Computed values

Formula  Symmetry  Case  Functional  Calculated gap between filled and empty levels [eV]  Net spin moment of the cell [μB]  Largest spin moment on one atom [μB]
TiCdO3  Pmc21  vanadium substitutional on Ti, 1 out of 8  PBEsol0  3.410  1  0.808